Simulation summary

[DFT (r2SCAN)] In-Ga-Zn oxide (amorphous, 2:3:1 metal atomic ratio), In atom (bonded to 5 O; 2.47 Å from the defect) at an O vacancy (charge 0; the missing O was bonded to 2 Ga and 1 Zn; nearest metals Ga at 1.5 Å, Zn at 1.8 Å, In at 2.5 Å, Ga at 3.0 Å and Zn at 3.2 Å) (remark: such values missed their lab check, which had only other elements; a learned potential made the glass; the sign means little, as η is near 1): C_Q (e²qQ/h) of ¹¹⁵In = -309 MHz, asymmetry parameter of the nuclear quadrupole interaction = 0.90
[DFT (r2SCAN)] rutile germania, substitutional molybdenum on the germanium site, net magnetization 0 μB (q = +2), 1 μB (q = +1) (remark: such energies were too low in their lab check): vertical emission energy for radiative capture of an electron by the defect in charge state +2 = 1.51 eV, vertical photoionization energy for hole emission from charge state +2 = 1.00 eV
[BEEF-vdW + harmonic transition-state theory on rescaled rev-vdW-DF2 geometries and vibrations] outward hydrogen transport at the (100)-oriented molybdenum surface, re-emergence of the weakest-bound H (15.1 nm⁻², 12/cell) from the most stable site up to 2.15 Å under the surface to the most stable surface site, other adatoms remaining on top, no tunneling (remark: not checked against measurements): decimal logarithm of the rate constant k in reciprocal seconds at 200 °C = 11.6, decimal logarithm of the rate constant k in reciprocal seconds at 300 °C = 11.9, decimal logarithm of the rate constant k in reciprocal seconds at 400 °C = 12.1
[rev-vdW-DF2] bare Ru(0001), band of the C-C stretch of CH bonded to two C and Ru (mixed with the bend of CH bonded to two C and Ru; the highest in wavenumber of 3 such; 2 modes per cell) at the reacting site before the step C5H5* → C5H4* + H* (earlier: Cp is adsorbed alone), 1.0 nm² cell (remark: not checked against measurements): absolute IR intensity A per cell (E-field perpendicular to the surface) = 0.0 km/mol
[DFT (r2SCAN)] MgAl2O4 spinel (space group Fd-3m), Br on O's site: unpaired-spin count for q = +2 = 1, unpaired-spin count for q = +1 = 0.0, Br local moment for q = +2 (PAW sphere) = 0.21 μB
[r²SCAN on r²SCAN+rVV10 geometries] bare Ir(111), N atom (in C4H12N2Ti; bonded to 2 C and Ti, and to Ir of the surface) of the adsorbed product of the step Ti(NMe2)3* → Ti(NMe2)2* + NMe2* (earlier: Ti(NMe2)4 dissociates at its bond to NMe2), coverage 0.98 per nm² (remark: the product may have lower forms): ground-state Bader charge of N = -1.17 e, atoms-in-molecules (AIM) charge on N with the core vacancy present and its charge counted = -1.17 e, Bader electron gain ΔN of the adsorbate in response to core ionization (overestimates the transferred charge) = 0.76
[r²SCAN+rVV10 + harmonic transition-state theory on rescaled rev-vdW-DF2 geometries and vibrations] outward hydrogen transport at the (100)-oriented tungsten surface, 1.2 H/nm², subsurface (≤ 2.15 Å deep) → surface, most stable site of each, w/o tunneling (remark: the same calculation in rev-vdW-DF2 missed its lab check; almost no barrier, so only a formal rate): decimal logarithm of the rate constant k in reciprocal seconds at 200 °C = 13.0, decimal logarithm of the rate constant k in reciprocal seconds at 300 °C = 13.1, decimal logarithm of the rate constant k in reciprocal seconds at 400 °C = 13.1
[LAK on r²SCAN geometries] amorphous Ga-Zn-O with Ga:Zn = 5:1, O atom (bonded to 4 Ga; 2.90 Å from the defect) at an O vacancy (charge 0; the missing O was bonded to 3 Ga; nearest metals Ga at 1.5 Å, Ga at 1.6 Å, Ga at 2.8 Å, Ga at 3.1 Å and Ga at 3.7 Å) (remark: such values missed their lab check; a learned potential made the glass): ¹⁷O quadrupolar coupling constant C_Q = 2.30 MHz
[HSE06 ΔSCF on r²SCAN geometries] amorphous In-Ga-Zn oxide (In:Ga:Zn = 4:1:1), O atom (neighbours Zn at 1.96 Å (which has 4 O), In at 2.11 Å (5 O), In at 2.15 Å (4 O), In at 2.40 Å (5 O); 2.64 Å from the defect) at an O vacancy holding two H (charge 0; as two H on metals; the missing O was bonded to 3 In and 1 Zn; nearest metals In at 2.2 Å, Zn at 2.2 Å, In at 2.3 Å, In at 2.5 Å and Ga at 3.2 Å) (remark: not checked against measurements; a learned potential made the glass): core-electron binding energy shift ΔCEBE of O 1s from the O mean in the defect-free film = 0.05 eV
[r²SCAN+rVV10] Si2H6 on an a-HfO2 slab with a surface density of 6.7 F per nm², undissociated, 0.84 molecules/nm² (remark: one small patch, and a learned potential made the glass; the surface is metastable, as it has a lower form): d_min(H_ads-Hf_surf) = 2.27 Å, largest-magnitude change in Si-H bond length on adsorption (signed) = 0.014 Å, largest change in Si–Si bond distance upon adsorption = 0.007 Å
[DFT (r2SCAN)] dinickel silicide (Ni2Si) (space group Pnma), interstitial argon, most stable site, Ar takes a site of Si and pushes that atom out, Ar next to 9 Ni and 1 Si, host Si/Ni displaced off the lattice sites: minimum Ar-Ni distance = 2.29 Å, minimum Ar-Si distance = 2.70 Å, off-centre distance of argon from the closest ideal silicon site (vacated) = 0.45 Å, shortest Ar–V_Ni distance = 2.8 Å
[DFT-PBEsol] Si(100)-(2×1), with one OH and one H on each dimer, and every OH on the same side of the row, band of the antisymmetric Mo-O stretch of O bonded to Mo (one mode per cell) at the reacting site after the step O-H* + O-MoO2Cl* → (O)2MoO2* + HCl (earlier: MoO2Cl2 binds at O-H and loses Cl as HCl), 1.2 nm² cell (remark: the product may have lower forms): average length of the bonds undergoing the stretching vibration = 1.707 Å